HgSSeZn (space group R3m) | PET-OMAD-S (machine-learned potential) | formation energy: -0.43 eV per atom